| Formula | System | Theory | Remark | a_iso(¹⁴N) [MHz] | Axial part b of the ¹⁴N hyperfine interaction (A∥ = a_iso + 2b) [MHz] | Spin density integrated over the atom's Voronoi cell [electrons] | Integrated s spin density inside the atomic PAW sphere [electrons] | PAW-sphere p spin population of the atom [electrons] |
|---|---|---|---|---|---|---|---|---|
| β-silicon nitride | Fe dopant on a Si site (Fe_Si), charge 0, spin 2, about Cs symmetry, nucleus: N with 2 Si at 1.73 to 1.74 Å and 1 Fe at 1.81 Å, 1.81 Å from the atom with the most spin | HSE06 | the ground state is unsure | -1.24 | -2.47 | -0.033 | -0.003 | -0.040 |